Q: What does optB88-vdW//r2SCAN+rVV10 give for the reaction O-H* + Ru(EtCp)2 → O-Ru(EtCp)* + EtCpH (Ru(EtCp)2 = bis(ethylcyclopentadienyl)ruthenium) at a full inhibitor layer of acetylacetone (enol) (bound by Hacac → C5H7O2* + H*; 0.7 per nm²) on a-SiO2 with a surface OH coverage of 4.1 per nm² (lateral cell area: 1.45 nm²) (remark: not checked against measurements; one patch of a glass that a learned potential made; the slab has a lower form)?
A: The transition-state energy (relative to the separated reactants) is 0.48 eV, the activation barrier (from the adsorbed state) is 1.83 eV, the reaction energy (from the separated reactants to the adsorbed products) is -0.73 eV and the reaction energy (from the separated reactants to the separated products) is 1.48 eV.

Q: What does r2SCAN+rVV10 give for the reaction O-H* + Ru(acac)3 → O-Ru(acac)2* + Hacac (Ru(acac)3 = tris(acetylacetonato)ruthenium) on amorphous TiO2 with 4.1 OH per nm² (1.46 nm² cell) (remark: this method missed its lab check on barriers; one patch of a glass that a learned potential made; the saddle covers only part of the step)?
A: The transition-state energy (relative to the separated reactants) is -0.34 eV.

Q: What does r2SCAN+rVV10 give for the reaction Ta(NMe2)5 → Ta(NMe2)4* + NMe2* (Ta(NMe2)5 = pentakis(dimethylamido)tantalum) at a full inhibitor layer of aniline (bound by aniline → C6H6N* + ½ H2; 2.0 per nm²) on W(110) (clean surface) (lateral cell area: 1.48 nm²) (remark: not checked against measurements)?
A: The transition-state energy (relative to the separated reactants) is 0.52 eV, the activation barrier (from the adsorbed state) is 1.66 eV and the shift of the transition-state energy by the inhibitor (inhibited less uninhibited surface, each at its best site) is 3.06 eV.

Q: What does HSE06-D3(BJ)//r2SCAN+rVV10 give for the reaction O-[C3H9Si]* + Hf(NMe2)4 → O-Hf(NMe2)3* + [C3H9Si]NMe2 (Hf(NMe2)4 = tetrakis(dimethylamido)hafnium) at a full inhibitor layer of (dimethylamino)trimethylsilane (bound by SiMe3(NMe2) + H* → SiC3H9* + C2H7N; 2.7 per nm²) on a-Al2O3 with a surface OH coverage of 7.2 per nm² (lateral cell area: 1.11 nm²) (remark: not checked against measurements; from a constrained structure, not a true saddle; one patch of a glass that a learned potential made; the slab has a lower form; the true top may be higher)?
A: The transition-state energy (relative to the separated reactants) is 1.58 eV and the activation barrier (from the adsorbed state) is 2.44 eV.

Q: What does rev-vdW-DF2//r2SCAN+rVV10 give for the reaction [C4H12NSi]* + Mo(NMe2)4 → NMe2* + [C4H12NSi]Mo(NMe2)3* (Mo(NMe2)4 = tetrakis(dimethylamido)molybdenum) at a full inhibitor layer of bis(dimethylamino)dimethylsilane (bound by SiMe2(NMe2)2 → SiC4H12N* + C2H6N*; 1.1 per nm²), less one molecule per cell, on TiN(100) (clean surface) (lateral cell area: 1.78 nm²) (remark: not checked against measurements; from a constrained structure, not a true saddle)?
A: The transition-state energy (relative to the separated reactants) is 3.18 eV and the activation barrier (from the adsorbed state) is 5.74 eV.

Q: What does optB88-vdW//r2SCAN+rVV10 give for the reaction [C6H17N2Si]* + HfCl4 → Cl* + [C6H17N2Si]HfCl3* at a full inhibitor layer of bis(dimethylamino)dimethylsilane (bound by SiMe2(NMe2)2 → SiC6H17N2* + ½ H2; 1.9 per nm²) on Ru(0001) (clean surface) (lateral cell area: 1.57 nm²) (remark: not checked against measurements; from a constrained structure, not a true saddle; the constraint may raise the top)?
A: The transition-state energy (relative to the separated reactants) is 0.26 eV and the activation barrier (from the adsorbed state) is 1.11 eV.

Q: What does r2SCAN+rVV10 give for the reaction Si-N + NH3 → Si-NH2 + H-N of one molecule with one Si-N bond in Si44N62H26 model of a-SiN:H with 20% hydrogen content (single site selected for low ETS, d(Si–N) = 1.78 Å, attacked Si bonded to 1 H + 3 N, leaving N to 3 Si, ∠Si–N–Si = 107° and 120° from this bond) (remark: barely checked against measurements; the glass is a bond-switching model; probably about 0.2 eV too low, to judge by coupled cluster on molecules)?
A: The transition-state energy (relative to the free gas and the empty glass) is 0.38 eV and the activation barrier (from the molecule's lowest state beside the bond) is 0.11 eV.

Q: What does r2SCAN+rVV10 give for the reaction Mo(NtBu)2(NMe2)2 → Mo(NtBu)2(NMe2)* + NMe2* (Mo(NtBu)2(NMe2)2 = bis(tert-butylimido)bis(dimethylamido)molybdenum) at a full inhibitor layer of butylphosphonic acid (bound by BuPO3H2 → PC4H10O3* + ½ H2; 5.9 per nm²), less one molecule per cell, on Mo(110) (clean surface) (lateral cell area: 1.54 nm²) (remark: not checked against measurements; a surface atom is drawn up, over an unknown barrier; its electronic state is in doubt; the inhibitors move aside, over an unknown barrier; the reference layer relaxed to a lower form; the top may be a constrained point on the way into the layer)?
A: The transition-state energy (relative to the separated reactants) is 8.07 eV and the shift of the transition-state energy by the inhibitor (inhibited less uninhibited surface, each at its best site) is 12.72 eV.

Task: estimate the PBE0-D3(BJ) on r2SCAN+rVV10 geometries result for the reaction Si-N + H2O → Si-OH + H-N of one molecule with one Si-N bond in glassy Si2N2O (scission of a representative 1.75 Å bond, with 4 N around the attacked silicon and 3 Si around the leaving nitrogen, whose other bonds lie 90° and 151° from it) (remark: barely checked against measurements; a learned potential made the glass; probably about 0.2 eV too low, to judge by coupled cluster on molecules).
Answer: transition-state energy (relative to the free gas and the empty glass) 2.29 eV

Q: What does rev-vdW-DF2//r2SCAN+rVV10 give for the etch step (*Si)GeBr3 + Br(g) → *Si• + GeBr4(g) (Br• breaking the last Ge-Si back bond, from the Ge side) on Si(111) terminated with one H per outermost Si atom (lateral cell area of 1.15 nm²) (remark: r2SCAN+rVV10 missed its lab check on barriers; a barrierless path may exist; semilocal DFT tends to lower or remove radicals' barriers; the saddle covers only a later part of the step; without the halogen atom's spin-orbit coupling)?
A: The transition-state energy (relative to the separated reactants) is -0.26 eV.

Task: estimate the r2SCAN+rVV10 result for the reaction [C5H7O2]* + Hf(OtBu)4 → OtBu* + [C5H7O2]Hf(OtBu)3* (Hf(OtBu)4 = tetrakis(tert-butoxo)hafnium) at a full inhibitor layer of acetylacetone (enol) (bound by Hacac → C5H7O2* + ½ H2; 2.7 per nm²) on bare Cu(111) (1.48 nm² cell) (remark: not checked against measurements; from a constrained structure, not a true saddle).
Answer: transition-state energy (relative to the separated reactants) 0.72 eV and activation barrier (from the adsorbed state) 1.48 eV

Q: What does HSE06-D3(BJ)//r2SCAN+rVV10 give for the reaction O-H* + MoCl5 → O-MoCl4* + HCl at a full inhibitor layer of butanethiol (bound by BuSH + OH* → C4H9S* + H2O; 3.3 per nm²) on a-HfO2 with a surface OH coverage of 6.7 per nm² (lateral cell area: 1.19 nm²) (remark: not checked against measurements; from a constrained structure, not a true saddle; one patch of a glass that a learned potential made; the products lie above the transition state)?
A: The transition-state energy (relative to the separated reactants) is -0.19 eV and the shift of the transition-state energy by the inhibitor (inhibited less uninhibited surface, each at its best site) is 2.17 eV.